{"compound": "iridium", "space_group": "#225", "system": "Cu_Ir–O_Ir pair (with O off-center), 108-site supercell", "method": "r2SCAN", "Cu–O distance in the lowest-energy configuration found [angstrom]": 1.92}
{"compound": "gas-phase protolysis Cu(acac)2 + (CH3)2NNH2 → Cu(CH3N(CH3)NH)(acac) + Hacac", "system": "Hacac: acetylacetone (enol), acac: acetylacetonate", "method": "ωB97X-D3(BJ)", "bond length r(Cu–O) (reactant 1, reacting bond) [angstrom]": 1.92, "Mayer bond order of the reacting Cu-O bond in the first reactant": 1.16, "first reactant's Hirshfeld charge on copper [e]": 0.65, "length of the reacting H–N bond in the second reactant [angstrom]": 1.01, "Mayer bond order (MBO) of the reactive H–N bond in the second reactant": 0.99}